{"formula": "GeSb₂Te₄", "sg": "I4̄m2, no. 119", "xc": "LAK", "remark": "doubtful: it includes the strain energy of another functional's geometry", "formation energy [eV per atom]": 0.1, "observed": "GeSb2Te4 (phase not stated): formation enthalpy = -92 kJ/mol"}
{"formula": "ordered Sn₀.₅Ge₀.₅", "sg": "P6₃mc, no. 186", "xc": "PET-MAD-S 1.6 (machine-learned potential)", "formation energy [eV per atom]": 0.0}